According to optB88-vdW, YSeI (Pmmn, no. 59) (-1% biaxial strain in the (001) plane) has a lowest zone-center optical phonon frequency (negative if imaginary) of 40.50 cm-1.
According to r²SCAN+SOC, Ta<sub>2</sub>WSi<sub>6</sub> (C222, no. 21) has a mean atomic volume of 14.0 Å3/atom.
At the PBEsol level, VPbO<sub>2</sub> (R-3m, no. 166) shows a net magnetic moment μ of 0.45 Bohr magnetons per atom.
According to r2SCAN, InGaAl2P4 (P-42m) has an a-axis length of 5.579 angstrom, a lattice constant c of 5.555 angstrom, a density ρ of 3.480 g/cm³, a nearest-neighbor distance averaged over all atoms of 2.396 angstrom, a shortest In–neighbor distance in the first coordination shell of 2.516 angstrom and a first-shell In bond distance (max.) of 2.516 angstrom.
At the PBEsol level, Cu4TiTe3S (Cm) shows an E<sub>f</sub> of -0.34 eV per atom.
At the r²SCAN+D4+SOC level, Fr<sub>2</sub>CsK<sub>3</sub>Cl<sub>6</sub> (C2/m, no. 12) shows an average electron effective mass of 0.42 m_e.
According to PBEsol, Cs<sub>2</sub>Au<sub>2</sub>TiS<sub>4</sub> (C222, no. 21) has an E<sub>f</sub> of -0.99 eV per atom.
According to optB88-vdW, PdB<sub>4</sub> (R-3m, no. 166) has a density of states within about 0.2 eV of the Fermi energy of 0.122 states/eV per atom.
According to SevenNet-0 (machine-learned potential), Cu<sub>2</sub>InGaSe<sub>2</sub>S<sub>2</sub> (Fmm2, no. 42) (-0.75% uniaxial strain along [010]) has a mean atomic volume of 22.0 Å3/atom.
According to PBEsol, Ti2TaMo3 (Cmmm) has a Debye temperature derived from elastic moduli of 260.0 K.
At the r2SCAN level, hexagonal Gd2O3 (P-3m1) (-2.4% biaxial strain in the (10-10) plane) shows a calculated band gap of 4.07 eV. In the lab, unstrained Gd2O3 (Ia-3) shows a band gap of 5.3 eV (approximate).
At the LDA level, Tl<sub>2</sub>AsF<sub>5</sub> (I4mm, no. 107) shows an average high-frequency dielectric constant of 3.306, a long-wavelength index of refraction (isotropic average) of 1.818 and a Δn (n<sub>e</sub> − n<sub>o</sub>) of 0.002.
At the PET-MAD-S 1.6+D3(BJ) (machine-learned potential) level, Fr<sub>2</sub>CdH<sub>4</sub> (I4/mmm, no. 139) (+1.8% shear strain between [001] and [110]) (remark: doubtful: it relaxed to a cell whose proportions differ from the given one's by over 8%) shows a lowest zone-center optical phonon frequency (negative if imaginary) of -62.90 cm-1.
At the OFR2 level, WNbS2Te2 (Cm) shows a density of states within about 0.4 eV of the Fermi energy of 0.457 states/eV per atom.
According to LDA, Sc<sub>2</sub>YAlN<sub>4</sub> (P4mm, no. 99) has an E<sub>f</sub> of -1.89 eV per atom.
At the PBEsol level, CuPS3 (P42/mnm) (remark: doubtful) shows a static relative permittivity of 9.6.
According to PBEsol+D3, Cs<sub>2</sub>SiCl<sub>5</sub>I (I4mm, no. 107) has an average electron effective mass of 0.56 m_e.
According to r2SCAN, Al<sub>2</sub>InGa<sub>2</sub>As<sub>5</sub> (Cm, no. 8) (+2.4% biaxial strain in the (010) plane, other dimensions held) (remark: without LO-TO splitting) has a top zone-centre optical mode of 341 cm-1.
At the PBEsol level, Fr<sub>2</sub>Tl<sub>2</sub>I<sub>3</sub>Br (Pm, no. 6) shows an a-axis length of 8.815 angstrom, a unit cell dimension b of 5.088 angstrom, a lattice constant c of 8.905 angstrom, a density ρ of 5.793 g/cm³, a nearest-neighbor distance averaged over all atoms of 3.489 angstrom and a lattice angle β of the conventional cell of 109.2 degrees.
According to r2SCAN, Sr3CdIn2 (P4/mmm) has a ρλ product along [001] of 16.04 10⁻¹⁶ Ω m².
According to SevenNet-l3i5 (machine-learned potential), Ca<sub>6</sub>MgCd<sub>3</sub>InGa (I4mm, no. 107) has a polycrystalline shear modulus in the Voigt-Reuss-Hill approximation of 14.30 GPa, a VRH-averaged elastic modulus E of 37.16 GPa, an elastic constant C<sub>11</sub> of 55.27 GPa, an elastic constant C<sub>12</sub> of 12.87 GPa, an elastic constant C<sub>13</sub> of 25.25 GPa and an elastic constant C<sub>33</sub> of 40.43 GPa.
At the r2SCAN level, Hg<sub>4</sub>Se<sub>3</sub>Te (Cm, no. 8) shows an a-axis length of 16.43 angstrom, a unit cell dimension b of 4.442 angstrom, a lattice constant c of 7.675 angstrom, a density ρ of 7.814 g/cm³, a nearest-neighbor distance averaged over all atoms of 2.689 angstrom and a lattice angle β of the conventional cell of 117.7 degrees.
According to r2SCAN, Rb2SeCl4IBr (I4mm) (+2.4% biaxial strain in the (110) plane) (remark: without LO-TO splitting) has a top zone-centre optical mode of 263 cm-1.
At the PBEsol level, BaSr<sub>3</sub>SbBr<sub>5</sub> (Imm2, no. 44) shows a static relative permittivity of 9.3.